Simulation summary

Formula & System & Method & Remark & C_Q(¹⁷O) [MHz] & Electric field gradient asymmetry parameter \\
\hline
glassy InGaZnO$_4$ & O atom (bonded to 2 In, 1 Ga and 1 Zn; 2.54 Å from the defect) at an O vacancy holding one H (charge +1; as H on metal; the missing O was bonded to 2 In, 1 Ga and 1 Zn; nearest metals Ga at 2.0 Å, In at 2.3 Å, Zn at 2.3 Å, In at 2.4 Å and Zn at 3.3 Å) & r²SCAN & such values missed their lab check; a learned potential made the glass & 2.25 & 0.73 \\